First-principles data

When a stack of two WSSe monolayers with opposing dipoles (Se-W-S/S-W-Se) in the AbA BcB arrangement (-4% equibiaxial strain, bottom-up stacking notation, uppercase anions) is calculated with r²SCAN+rVV10 (remark: not checked against measurements), the net number of electrons transferred per unit area from the lower layer to the upper layer is 1.56 ×10¹² cm⁻².